formula & space group & method & result \\
\hline
ZnWO4 (zinc tungstate) & F-43m & HSE06 & theoretical least direct gap 6.67 eV \\
Fe2 Ir3 Mn2 Ni1 & P4mm & r2SCAN & volume 13 Å³/atom \\
Co(IO3)2 (cobalt(II) iodate) & P21 & r2SCAN & volume 15 Å³/atom \\
Cu1 K1 Te2 Zn1 & I-4m2 & PBE & magnetic moment 0.0 μB/atom \\
trirutile Cr2WO6 & - & HSE06 & theoretical least direct gap 3.08 eV \\
Ag1 Cs2 P1 & Cmcm & HSE06 & volume 36 Å³/atom \\
O6 Rh2 U1 & P-31m & r²SCAN+U & formation energy -1.9 eV/atom \\
GdNb3Mo2H4 & P4/mmm & r2SCAN & formation energy -0.3 eV/atom \\